Computed values

At the HSE06 hybrid DFT level, Cr4Ga (I4/m) (remark: without LO-TO splitting) shows a highest zone-center phonon of 358 cm⁻¹.
At the rev-vdW-DF2 level, SnCa2S3 (Immm, orthorhombic) (remark: doubtful: the cell's symmetry or starting geometry may have kept it from a lower structure) shows an electron effective mass of 0.22 electron masses.